DFT results

With r2SCAN+SOC, we obtain for ordered Ba0.75Sr0.25O (space group Pm-3m) (+3% shear strain between [110] and [001]) an E_strain of 2.175 meV atom⁻¹ and a shear stress component of 1.142 GPa.
Calculations on ordered Mg0.5Cd0.25Zn0.25Se (space group Amm2) with PBEsol yield a static k value of 8.9.
With PBEsol, we obtain for RbBaSb (space group P63/mmc) (remark: without LO-TO splitting) a top zone-centre optical mode of 103 cm⁻¹.
With PET-OMat-S (machine-learned potential), we obtain for Al4NP2Sb (space group P3m1) (remark: without LO-TO splitting) a top zone-centre optical mode of 684 cm⁻¹.